Simulation summary

Crystal	Symmetry	Theory	Result
AgAl$_6$CoCu$_2$	P3m1	GGA-PBEsol	atomic volume 14.8 Å^3/atom
GdPtAl4Ge2	R-3m	HSE06 hybrid DFT	calculated energy gap 0.00 eV